DFT results

We ran r2SCAN+rVV10 on the Pd(111)/rutile-type SnO₂(101) interface and found that its spacing is 1.85 Å.
When Pn-3m Cu2O(110) on P4/nmm BaZrN2(001) is calculated with r2SCAN+rVV10, the work of separation is 2.18 J/m², the shortest distance across is 1.79 Å and the interface dipole is 2.14 eV.